Simulation summary

| crystal | symmetry | system | functional | result | measured |
|---|---|---|---|---|---|
| CsK8Br | P3m1 | (10-12) surface | r2SCAN+rVV10 | surface energy 0.1 J/m² | - |
| Co3Ni4CuSi16 | R-3m | - | r2SCAN | formation energy -0.3 eV per atom | - |
| Sc3C4 (111) | P4/mmm | - | r2SCAN | surface energy 1.4 J/m² | - |
| CsAmO4 | P21/c | - | r2SCAN | shear modulus 27 GPa; Young's modulus 67 GPa | - |
| Ba3Al2Sb4 | Pnma | temperature: 900, doping: 19 | scattering in proportion to the density of states in r2SCAN with spin-orbit coupling | Seebeck coefficient with 10¹⁹ electrons per cm³ at 900 K, with scattering in proportion to the density of states -411 μV/K; Seebeck coefficient with 10¹⁹ holes per cm³ at 900 K, with scattering in proportion to the density of states 287 μV/K | - |
| LuBiSe2 | R-3m | (01-12) surface | r2SCAN+rVV10 | surface energy 0.3 J/m² | - |
| Sr3W5N12 | I4132 | - | HSE06 | calculated band gap 1.8 eV | - |
| Ca2LuTaN4 (121) | P2/c | - | r2SCAN | surface energy 1.0 J/m² | - |
| ZnGaAsS | R3m | - | r2SCAN+rVV10 | formation energy -0.7 eV per atom | - |
| Rh2O3(II) | - | - | DD-RSH-CAM with spin-orbit coupling | calculated band gap 2.5 eV | Rh2O3 (I, R-3c): band gap = 1.4 eV |
| Ba2CaBi2 | I-42d | - | r2SCAN+rVV10 | formation energy -1.1 eV per atom | - |
| CdGeTe2 | Pnma | - | r2SCAN+rVV10 with independent particles and HSE06's gap | spread of the onset of absorption between polarisations 0.06 eV; electronic permittivity by independent particles 11.13; limiting solar efficiency of a film 500 nm thick 20.7 %; absorption coefficient at 589 nm 3.86 per μm | - |
| TlPbZrNbO6 | R3m | - | r2SCAN | net magnetic moment 0.0 μB per atom | - |
| Cd3Se2S | Cc | - | r2SCAN+rVV10 | volume 27 Å³ per atom | - |
| TcRu | Pmma | spin-orbit: if heavy | r2SCAN | logarithmic mean energy of the phonons that couple 21.9 meV; London penetration depth without defects in r2SCAN, with any correction for spin-orbit coupling 33 nm; coherence length without defects in r2SCAN, with any correction for spin-orbit coupling 89 nm; spread of the superconducting gap over the Fermi surface in r2SCAN, with any correction for spin-orbit coupling 51 %; product of λ and the phonons' mean square energy in r2SCAN, with any correction for spin-orbit coupling 346 meV² | - |
| ScGa3S6 | P-31c | - | r2SCAN | mean linear thermal expansion at 300 K in the full quasi-harmonic approximation by r2SCAN 12.2 10⁻⁶/K; share of the positive part of the expansion at 300 K that modes with a negative Grüneisen parameter cancel, by r2SCAN 0.00 % | - |
| Ti4SiN3 | P63/mmc | - | isotropic Eliashberg theory in r2SCAN | superconducting temperature by isotropic Eliashberg theory 6.7 K | - |
| Hf3Si | Pm-3n | - | r2SCAN | formation energy -0.2 eV per atom | - |
| Li2Cu3Ag | R-3m | - | r2SCAN | formation energy 0.0 eV per atom | - |
| CaTi2O5 | Pmmn | - | HSE06 | calculated band gap 4.8 eV | - |
| Tl2Hg4AlBr3Cl6 | P1 | - | HSEsol | volume 32 Å³ per atom | - |
| K5Cu3O4 | P-1 | temperature: 300 | HSE06 | lattice thermal conductivity along c at 300 K by the Boltzmann equation in HSE06 0.57 W/(m K) | - |
| Zn3SiAs2Se2 | P-4m2 | temperature: 300 | r2SCAN+rVV10 | lattice thermal conductivity along c at 300 K by the Boltzmann equation in r2SCAN 12.45 W/(m K) | - |
| LiCa2AlC2 | Ibam | - | r2SCAN | calculated least direct gap 0.93 eV | - |